DFT results

* Mg$_3$Al$_4$C$_4$S in P6$_3$/mmc: Meep, on r2SCAN with the gap of HSE06 flat-lens zone efficiency η under 633 nm illumination 67 %